4H-SiC, scandium–scandium defect pair (ScSi–ScSi), 4H polytype, charge -1, spin 1/2, on the quasi-cubic site of Si and the quasi-cubic site of Si, about C1 symmetry, nucleus: Sc with 4 C at 2.09 to 2.13 Å, part of the defect, 2.12 Å from the atom with the most spin by PBEsol on HSE06 geometries (remark: transition-metal guests' couplings missed their lab check) → scandium-45 isotropic hyperfine constant -2.83 MHz, axial ⁴⁵Sc HFC parameter b (A∥ = A_iso + 2b) 6.02 MHz